Calculated properties

Within HSE06, a (103) slab of tetragonal Ag3InGa2Se6 [I-4] (top layer 3 Se, then In2Ga, from the bulk band edges) is found to have an electron affinity χ of 4.76 eV.
Within r²SCAN, a substitutionally disordered alloy of Ni3Si0.75Fe0.25 [Pm-3m] is found to have an avg. NN spacing (Ni–Si) of 2.46 Å and an avg. NN spacing (Ni–Fe) of 2.47 Å.
Ga vacancy in InGaN2 [I-42d] was studied in HSE06, where its ε(+/3+) − Ev equals 0.70 eV, its Ec − ε(+/3+) equals 0.79 eV, its ε(0/+) − Ev equals 1.49 eV and its donor ionization energy (0/+) equals 0.01 eV.
Within r²SCAN+rVV10, orthorhombic InSb3S6 [Cmc2_1] is found to have a nearest-neighbour bond length d(In–S) of 2.42 Å and a nearest-neighbour bond length d(Sb–S) of 2.46 Å.
Within r²SCAN, a single N ↔ Si site swap in alpha-Si3N4 [P31c] (charge: 0) (remark: ends as another defect, in which an exchanged atom lies far from the site that it was given) is found to have a ΔE for site exchange of a nearby atom pair of 10.47 eV.
Within r²SCAN with HSE06 band edges, substitutional Cl on the O site in cubic ZrW2O8 [P2_13] (lattice site 4a (0.48 0.48 0.48), growth environment most favourable for its incorporation) (remark: further charges may be stable) is found to have an E_form at the VBM (q = +1) of -2.87 eV and an E_form at the VBM (q = 0) of 1.01 eV.
A (100) slab of trirutile Cr2WO6 (top layer 3 O, then Cr2W, from the bulk band edges) was studied in HSE06, where its E_vac − E_VBM equals 8.53 eV.
Substitutional O on the P site in hexagonal CaGa2P2 [P6_3/mmc] (in the growth limit that most favours this defect) was studied in r²SCAN with HSE06 band edges (remark: further charges may be stable), where its formation energy with the Fermi level at midgap equals 2.03 eV.
The (0001) surface of SrAlSi [P-6m2] (ending in AlSi over Sr) was studied in r²SCAN, where its work function φ equals 4.60 eV.
Within PBE0, a pair made of substitutional La on the Hf site and substitutional Lu on the Hf site in m-HfO2 (remark: the host may rearrange around La_Hf–Lu_Hf(+2); the host may rearrange around La_Hf(+1)) is found to have a pair binding energy (energy released on pairing) for (La_Hf-Lu_Hf)^2+ formed from La_Hf^+ + Lu_Hf^+ of 1.18 eV.
Within HSE06, a (110) slab of chalcopyrite CuAlSe2 (top layer CuAlSe2, then CuAlSe2, from the bulk band edges) is found to have an electron affinity χ of 3.69 eV.
A (001) slab of orthorhombic TmAu3 [Pmmn] (top layer 2 Au, then TmAu) was studied in r²SCAN, where its surface energy γ equals 1.03 J m⁻².